Simulation summary

| formula | symmetry | method | remark | maximum zone-center phonon frequency (no LO-TO splitting) [1/cm] |
|---|---|---|---|---|
| Ba3In2O4S2 | I4/mmm | SevenNet-0 (machine-learned potential) | without LO-TO splitting | 412 |